Computed values

sulvanite-type copper tantalum telluride | r2SCAN with spin-orbit coupling | spin-orbit split-off energy ΔSO (r2SCAN): 0.277 eV | VB-edge spin splitting Δv from r2SCAN: 1 meV | conduction-band-edge spin splitting calculated with r²SCAN: 54 meV | αR (CBM, r2SCAN): 0.53 eV Å | fraction of the CBM spin texture along a single axis (r2SCAN): 50 %